Ge: the Ge(001) surface with 1 Cl, 1 Ge, 1 S and 2 H added, structure 3ece2c by r2SCAN → net change in energy since the start -3.36 eV
SiO2: α-quartz with 1 N and 3 H added, in charge state +1, structure 504557 by PBEsol → net change in energy since the start -5.90 eV
Si: the Si(001) surface with 1 N and 1 H added, and 3 Si removed, structure 89cdd2 by PBEsol → net change in energy since the start -0.68 eV
Ru: the Ru(0001) surface with 1 C and 1 O added, structure 1f25cf by PBEsol → net change in energy since the start -1.15 eV
polar o-phase HfO2 with 1 extra C, 1 extra Ti, 1 extra H, 1 missing Hf and a net charge of +1 (model 277719) by PBEsol → net change in energy since the start 1.19 eV
InAs: the InAs(110) surface with 1 O and 2 S added, structure c88027 by PBEsol → net change in energy since the start 0.00 eV
Al2O3: α-Al2O3 with 1 O and 1 H added, in charge state −1, structure c92a01 by PBEsol → net change in energy since the start -1.41 eV
AlN: AlN with 1 C, 1 Sc and 3 H added, and 1 Al removed, structure c5de2c by PBEsol → net change in energy since the start -3.90 eV
In2O3: In2O3 with 1 Ga, 1 O and 1 H added, and 1 In removed, in charge state +1, structure 15006e by PBEsol → net change in energy since the start 0.10 eV
MoS2: monolayer MoS2 with 2 Ni and 1 Re added, and 1 Mo and 1 S removed, structure 6a08ad by PBEsol → net change in energy since the start 0.02 eV
SiC: 4H-SiC with 2 Cl and 1 H added, in charge state +2, structure 57a040 by r2SCAN → net change in energy since the start -2.13 eV
GaN: GaN with 1 Si added and 2 Ga removed, in charge state −2, structure 03f986 by r2SCAN → net change in energy since the start -0.63 eV
WSe2: monolayer WSe2 with 3 Si added and 2 Se removed, structure 3ff135 by PBEsol → net change in energy since the start -2.08 eV
C: diamond with 1 N, 2 Si and 1 H added, and 4 C removed, in charge state −1, structure 8fb213 by PBEsol → net change in energy since the start -0.11 eV
Cu: the Cu(111) surface with 2 C and 2 O added, and 1 Cu removed, structure f94cdf by r2SCAN → net change in energy since the start -0.17 eV
ZrO2: monoclinic ZrO2 with 2 C and 1 Y added, and 1 Zr removed, in charge state −1, structure 319a53 by r2SCAN → net change in energy since the start -4.15 eV